Simulation summary

When Ge₂N₂O [Cmc2₁, No. 36] (ε_[010] = -2%, uniaxial) is calculated with DFT-r2SCAN, the energy relative to the unstrained cell is 2.524 meV/atom and the uniaxial stress, positive in tension is -2.902 GPa.
We ran HSEsol on ordered Mg₀.₅Cd₀.₅PtIn [P4̄m2, No. 115] ((001) in-plane biaxial strain of +2%, no out-of-plane cell relaxation) (remark: doubtful) and found that its energy relative to the unstrained cell is 10.38 meV/atom.
We ran PET-MAD-S 1.6 (machine-learned potential) on B₄N₃As [P3m1, No. 156] (+1.2% biaxial strain parallel to (0001)) and found that its energy relative to the unstrained cell is 2.739 meV/atom and its mean in-plane stress, positive in tension is 5.051 GPa.
When rutile SnO₂ [P4₂/mnm, No. 136] (ε_[001] = +1.2%, uniaxial) is calculated with rigid-ion Morse (force field), the energy relative to the unstrained cell is 1.848 meV/atom and the uniaxial stress, positive in tension is 4.108 GPa.
We ran PET-MAD-S 1.6 (machine-learned potential) on In₆Ir [P4/mmm, No. 123] (-1.5% biaxial strain parallel to (110)) and found that its energy relative to the unstrained cell is 2.441 meV/atom and its mean in-plane stress, positive in tension is -1.095 GPa.
We ran DFT-r2SCAN on wurtzite ZnO [P63mc] (+1.2% biaxial strain in the (10-10) plane) and found that its energy relative to the unstrained cell is 2.046 meV/atom and its mean in-plane stress, positive in tension is 2.316 GPa.
We ran TM on CuAcOTe [P4/nmm, No. 129] (+2% biaxial strain parallel to (001)) and found that its energy relative to the unstrained cell is 5.311 meV/atom and its mean in-plane stress, positive in tension is 2.006 GPa.
When TiZnF₆ [Fm3̄m, No. 225] (+3% biaxial strain parallel to (001)) is calculated with DFT-PBEsol, the energy relative to the unstrained cell is 14.82 meV/atom and the mean in-plane stress, positive in tension is 4.856 GPa.
When MgLaCuP2 [P3m1] (-0.8% biaxial strain in the (11-20) plane) is calculated with PBEsol+D3(BJ), the energy relative to the unstrained cell is 1.418 meV/atom and the mean in-plane stress, positive in tension is -1.462 GPa.
When AlSc₂N₃ [C2/m, No. 12] (+0.75% [010]/[100] shear strain) is calculated with DFT-r2SCAN, the energy relative to the unstrained cell is 0.257 meV/atom and the shear stress is 1.052 GPa.
When Ag₂Au₃ [C2/m, No. 12] (-1.2% biaxial strain parallel to (001)) is calculated with SevenNet-l3i5 (machine-learned potential), the energy relative to the unstrained cell is 1.331 meV/atom and the mean in-plane stress, positive in tension is -0.996 GPa.
We ran DFT-PBEsol on RbCaH2F [P4/mmm] (-0.8% uniaxial strain along [100]) and found that its energy relative to the unstrained cell is 0.196 meV/atom and its uniaxial stress, positive in tension is -0.448 GPa.
We ran DFT-r2SCAN on Al₄SrS₇ [C2/c, No. 15] (ε_[010] = -2%, uniaxial) and found that its energy relative to the unstrained cell is 1.909 meV/atom and its uniaxial stress, positive in tension is -1.255 GPa.
When TeO₃ [R3̄c, No. 167] ((101̄0) in-plane biaxial strain of +1.6%, no out-of-plane cell relaxation) is calculated with PET-MAD-S 1.6 (machine-learned potential), the energy relative to the unstrained cell is 6.140 meV/atom and the mean in-plane stress, positive in tension is 5.140 GPa.
When AlAgS₂ [R3̄m, No. 166] (ε_[11̄00] = -3.6%, uniaxial) is calculated with DFT-r2SCAN, the energy relative to the unstrained cell is 7.944 meV/atom and the uniaxial stress, positive in tension is -3.439 GPa.
When Ag4AuSn [C2] (-3.6% uniaxial strain along [001]) is calculated with BEEF-vdW (remark: doubtful), the energy relative to the unstrained cell is 5.337 meV/atom.
We ran PET-OMat-S (machine-learned potential) on L12 CuAu₃ (+2.4% [110]/[001] shear strain) and found that its energy relative to the unstrained cell is 0.961 meV/atom and its shear stress is 0.786 GPa.
When Sc₄Ba₃O₉ [R3̄, No. 148] ((112̄0) in-plane biaxial strain of +4.5%, no out-of-plane cell relaxation) is calculated with DFT-r2SCAN, the energy relative to the unstrained cell is 52.41 meV/atom and the mean in-plane stress, positive in tension is 11.67 GPa.
When wurtzite ZnS (+2.25% [0001]/[11̄00] shear strain) is calculated with Stillinger-Weber (force field), the energy relative to the unstrained cell is 0.647 meV/atom and the shear stress is 0.473 GPa.
When Al₃Ga₂InAs₄Sb₂ [Cm, No. 8] (ε_[100] = -3%, uniaxial) is calculated with DFT-PBEsol, the energy relative to the unstrained cell is 6.271 meV/atom and the uniaxial stress, positive in tension is -2.570 GPa.
We ran rVV10 on AgNCO [Cmcm, No. 63] (+0.8% biaxial strain parallel to (010)) and found that its energy relative to the unstrained cell is 0.182 meV/atom and its mean in-plane stress, positive in tension is 0.234 GPa.
When Pt₉TiHf₂ [P3̄m1, No. 164] (-0.75% biaxial strain parallel to (0001)) is calculated with PET-OMAD-S (machine-learned potential), the energy relative to the unstrained cell is 2.519 meV/atom and the mean in-plane stress, positive in tension is -3.583 GPa.
When ZnGeO3 [Amm2] (+3% uniaxial strain along [010]) is calculated with SevenNet-l3i5 (machine-learned potential), the energy relative to the unstrained cell is 7.601 meV/atom and the uniaxial stress, positive in tension is 5.546 GPa.
When Ge₂Si [I4₁/amd, No. 141] ((110) in-plane biaxial strain of +2%, no out-of-plane cell relaxation) is calculated with DFT-r2SCAN, the energy relative to the unstrained cell is 9.446 meV/atom and the mean in-plane stress, positive in tension is 3.502 GPa.
When 33R-SiC (-1.5% biaxial strain parallel to (0001)) is calculated with DFT-r2SCAN, the energy relative to the unstrained cell is 9.384 meV/atom and the mean in-plane stress, positive in tension is -9.986 GPa.
We ran r2SCAN+rVV10 on Pb2CdSn2S5 [R-3m] (+1.5% biaxial strain in the (0001) plane) and found that its energy relative to the unstrained cell is 3.041 meV/atom and its mean in-plane stress, positive in tension is 1.332 GPa.
We ran MACE-MPA-0 (machine-learned potential) on Ir₂MoTi₃ [Cmmm, No. 65] (-0.5% biaxial strain parallel to (001)) and found that its energy relative to the unstrained cell is 0.716 meV/atom and its mean in-plane stress, positive in tension is -1.518 GPa.
We ran PBEsol+D3 on zinc-blende CdTe (ε = +1.6% along [110], all other strain components zero) and found that its energy relative to the unstrained cell is 1.691 meV/atom and its uniaxial stress, positive in tension is 1.004 GPa.
When ordered TaSi₁.₅Ge₀.₅C₂ [I4̄m2, No. 119] (-1.5% biaxial strain parallel to (110)) is calculated with PET-OMat-S (machine-learned potential), the energy relative to the unstrained cell is 2.997 meV/atom and the mean in-plane stress, positive in tension is -2.391 GPa.
We ran PET-OMAD-S+D3(BJ) (machine-learned potential) on BaSiP₂O₈ [C2/m, No. 12] (ε_[010] = -2%, uniaxial) and found that its energy relative to the unstrained cell is 3.880 meV/atom and its uniaxial stress, positive in tension is -5.084 GPa.
We ran DFT-PBEsol on HgLiFrS₂ [I4̄m2, No. 119] (+2.25% [110]/[001] shear strain) and found that its energy relative to the unstrained cell is 0.606 meV/atom and its shear stress is 0.342 GPa.
We ran r2SCAN+D3(BJ)+SOC on ordered In₀.₂Sc₀.₂Al₀.₆N [R3m, No. 160] (ε_[0001] = -2.4%, uniaxial) and found that its energy relative to the unstrained cell is 7.512 meV/atom and its uniaxial stress, positive in tension is -8.209 GPa.